{"formula": "Ir2NiF8", "sg": "C2/m, #12", "xc": "r2SCAN+U", "E_hull [meV per atom]": 181, "theoretical density [g/cm3]": 7.66, "formation enthalpy with spin-orbit coupling [eV/atom]": -1.620}